rhombohedral GaTaN₂ [R3m, no. 160]; DFT (r2SCAN); elastic shear modulus 118 GPa; E-modulus 306 GPa